Simulation summary

## CsLiO₄W (P31c, trigonal)
DFT (r2SCAN) results
density: 4.71 g/cm³
energy above competing phases: 9 meV/atom
cohesive energy: 5.48 eV/atom

## HN₃Th₂ (P3m1, trigonal)
r²SCAN+rVV10 results
density: 9.93 g/cm³
energy above competing phases: 4 meV/atom
cohesive energy: 6.46 eV/atom
measured: HN3Th2 (monoclinic): density 9.88 g/cm³ (powder, directly measured, not X-ray)

## Li₂O₃Pb (C2/c, monoclinic)
r²SCAN+rVV10 results
density: 7.07 g/cm³
energy above competing phases: -44 meV/atom
cohesive energy: 4.11 eV/atom

## LaWN3 (R3c)
DFT (r2SCAN) results
density: 9.35 g/cm³
cohesive energy: 6.47 eV/atom

## AcGeNi (P4/nmm, tetragonal)
DFT (r2SCAN) results
density: 8.67 g/cm³
energy above competing phases: 71 meV/atom
cohesive energy: 4.62 eV/atom
states at Fermi level: 0.68 per eV per atom

## Ca₃Cu₂Mg₅P₆ (P3m1, trigonal)
r²SCAN+rVV10 results
density: 2.97 g/cm³
energy above competing phases: 38 meV/atom
cohesive energy: 3.80 eV/atom

## TmCuS2 (P2/m)
DFT (r2SCAN) results
density: 6.25 g/cm³

## AlN₂Ta (P6₃/mmc, hexagonal)
DFT (r2SCAN) results
density: 10.41 g/cm³
energy above competing phases: 113 meV/atom
cohesive energy: 6.66 eV/atom

## NaLaRuSi (P4/nmm)
r²SCAN+rVV10 results
density: 4.77 g/cm³
energy above competing phases: 34 meV/atom
cohesive energy: 4.81 eV/atom
states at Fermi level: 0.63 per eV per atom

## AuCaP (P6₃/mmc, hexagonal)
r²SCAN+rVV10 results
density: 7.24 g/cm³
energy above competing phases: -90 meV/atom
cohesive energy: 4.19 eV/atom
states at Fermi level: 0.06 per eV per atom

## Ba₂Ir (I4/mcm, tetragonal)
DFT-PBE results
density: 7.46 g/cm³
cohesive energy: 3.71 eV/atom
states at Fermi level: 0.60 per eV per atom

## CaH₃Li (R-3c, rhombohedral)
DFT (r2SCAN) results
density: 1.71 g/cm³
cohesive energy: 2.70 eV/atom

## La2PdAu (P21/m)
DFT (r2SCAN) results
density: 9.07 g/cm³
energy above competing phases: 4 meV/atom
cohesive energy: 4.71 eV/atom
states at Fermi level: 0.80 per eV per atom

## CoP₂ (Pnnm, orthorhombic)
DFT (r2SCAN) results
density: 5.16 g/cm³
energy above competing phases: 36 meV/atom
cohesive energy: 4.32 eV/atom
states at Fermi level: 0.28 per eV per atom
measured: CoP2 (monoclinic, P21/c): density 5.08 g/cm³ (300 K)

## Fe6SiP2 (P-62m)
DFT (r2SCAN) results
density: 6.88 g/cm³
energy above competing phases: 56 meV/atom
cohesive energy: 4.62 eV/atom
states at Fermi level: 0.64 per eV per atom

## defect chalcopyrite Al₂HgSe₄
r²SCAN+rVV10 results
density: 5.30 g/cm³
energy above competing phases: -33 meV/atom
cohesive energy: 3.53 eV/atom
measured: Al2HgSe4 (spinel, Fd-3m): density 6.06 g/cm³ (metastable high-pressure phase, X-ray density)

## Cu2ZnO4 (I41/amd)
DFT (r2SCAN) results
density: 5.57 g/cm³
energy above competing phases: 36 meV/atom
cohesive energy: 3.84 eV/atom

## BBa₃BiO₃ (P-42₁m, tetragonal)
r²SCAN+rVV10 results
density: 5.75 g/cm³
energy above competing phases: 44 meV/atom
cohesive energy: 5.49 eV/atom

## As₂KRh₂ (I4/mmm, tetragonal)
DFT-PBE results
density: 5.97 g/cm³
cohesive energy: 4.26 eV/atom
states at Fermi level: 0.33 per eV per atom

## CoSn (P6/mmm, hexagonal)
DFT (r2SCAN) results
density: 8.85 g/cm³

## CoNiScSi₂ (P4/nmm, tetragonal)
DFT (r2SCAN) results
density: 5.36 g/cm³
cohesive energy: 5.31 eV/atom
states at Fermi level: 0.479 per eV per atom

## BiO₅Th₃ (P4/nmm, tetragonal)
r²SCAN+rVV10 results
density: 10.66 g/cm³
energy above competing phases: 56 meV/atom
cohesive energy: 7.58 eV/atom
states at Fermi level: 0.14 per eV per atom

## ClF₃Ge (R3m, rhombohedral)
r²SCAN+rVV10 results
density: 2.82 g/cm³
energy above competing phases: 38 meV/atom
cohesive energy: 3.79 eV/atom

## AlBa₂BiO₆ (Fm-3m, cubic)
r²SCAN+rVV10 results
density: 7.58 g/cm³
energy above competing phases: 0 meV/atom
cohesive energy: 5.32 eV/atom

## DyNbO₄ (I4₁/a, tetragonal)
DFT (r2SCAN) results
density: 7.18 g/cm³
energy above competing phases: -115 meV/atom

## Ba₂Bi₂O₅ (P2₁/c, monoclinic)
r²SCAN+rVV10 results
density: 7.79 g/cm³
energy above competing phases: -37 meV/atom
cohesive energy: 4.80 eV/atom

## cubic CZr₂
DFT (r2SCAN) results
density: 6.16 g/cm³
energy above competing phases: -3 meV/atom
cohesive energy: 7.07 eV/atom
states at Fermi level: 0.29 per eV per atom

## YTiRh (P4/nmm)
DFT (r2SCAN) results
density: 6.35 g/cm³
energy above competing phases: 49 meV/atom
cohesive energy: 5.37 eV/atom
states at Fermi level: 1.34 per eV per atom

## RbZrRh5As2 (P4/mmm)
DFT-PBE results
density: 7.87 g/cm³
cohesive energy: 5.23 eV/atom
states at Fermi level: 0.62 per eV per atom

## AlLuO₃ (P6₃/mmc, hexagonal)
r²SCAN+rVV10 results
density: 7.40 g/cm³
energy above competing phases: 91 meV/atom
cohesive energy: 6.97 eV/atom
measured: AlLuO3 (perovskite, Pnma): density 8.3 g/cm³ (single crystal, Ce-activated)

## Os₂Re₂Ru (Ama2, orthorhombic)
DFT-PBEsol results
density: 20.24 g/cm³
states at Fermi level: 0.70 per eV per atom

## Ba₂Cu₇Sc₂ (P-3m1, trigonal)
DFT (r2SCAN) results
density: 4.88 g/cm³
energy above competing phases: 98 meV/atom
cohesive energy: 3.66 eV/atom